DFT results

Q: What does hybrid DFT (HSE06) give for a Pd$_{\mathrm{Hf}}$ center in m-hafnium(IV) oxide (charge -1, spin 1/2, about C1 symmetry, nucleus: O with 1 Pd at 1.97 Å and 2 Hf at 2.02 to 2.11 Å, 1.97 Å from the atom with the most spin)?
A: The integrated p spin density inside the atomic PAW sphere is 0.017 electrons.

Q: What does hybrid DFT (HSE06) give for a Ga$_{\mathrm{Mg}}$ center in B1 magnesium monoxide (charge 0, spin 1/2, about Oh symmetry, nucleus: O with 5 Mg at 2.06 to 2.11 Å and 1 Ga at 2.19 Å, 2.19 Å from the atom with the most spin, mean of 6 alike) (remark: this charge is never the stable one)?
A: The integrated p spin density inside the atomic PAW sphere is 0.050 electrons.

Q: What does hybrid DFT (HSE06) give for a C$_{\mathrm{N}}$-C$_{\mathrm{N}}$ pair in sinoite (disilicon dinitride oxide) (charge -1, spin 1/2, about C1 symmetry, nucleus: O with 2 Si at 1.61 to 1.63 Å, 2.79 Å from the atom with the most spin)?
A: The integrated p spin density inside the atomic PAW sphere is 0.009 electrons.

Q: What does hybrid DFT (HSE06) give for Ca on Zr's site next to a vacancy of O in monoclinic ZrO2 (space group P21/c) (charge -1, spin 1/2, on the O site with 3 Zr at a mean 2.09 Å, about C1 symmetry, nucleus: O with 4 Zr at 2.16 to 2.27 Å, 2.21 Å from the atom with the most spin)?
A: The integrated p spin density inside the atomic PAW sphere is 0.005 electrons.

Q: What does hybrid DFT (HSE06) give for a Zn$_{\mathrm{Y}}$ center in cubic yttrium sesquioxide (charge -2, spin 1/2, on the Y site with 6 O at a mean 2.28 Å, about C1 symmetry, nucleus: O with 4 Y at 2.22 to 2.29 Å, 3.67 Å from the atom with the most spin) (remark: this charge is never the stable one)?
A: The integrated p spin density inside the atomic PAW sphere is 0.016 electrons.

Task: estimate the hybrid DFT (HSE06) result for a Mg$_{\mathrm{Al}}$-Hf$_{\mathrm{Al}}$ pair in 2H-aluminium nitride (charge +1, spin 1/2, about Cs symmetry, nucleus: N with 3 Al at 1.91 Å and 1 Mg at 2.18 Å, with the most spin).
Answer: integrated p spin density inside the atomic PAW sphere 0.431 electrons

Task: estimate the hybrid DFT (HSE06) result for a F$_{\mathrm{O}}$-Al$_{\mathrm{Ti}}$ pair in anatase titanium(IV) oxide (charge +1, spin 1/2, about C1 symmetry, nucleus: O with 3 Ti at 1.91 to 2.00 Å, 2.71 Å from the atom with the most spin) (remark: a lower, rearranged state exists).
Answer: integrated p spin density inside the atomic PAW sphere 0.035 electrons

Task: estimate the hybrid DFT (HSE06) result for a C$_{\mathrm{N}}$-C$_{\mathrm{B}}$ pair in BN (boron nitride) (space group #216) (charge +1, spin 1/2, about Cs symmetry, nucleus: N with 4 B at 1.53 to 1.58 Å, 2.65 Å from the atom with the most spin).
Answer: integrated p spin density inside the atomic PAW sphere 0.026 electrons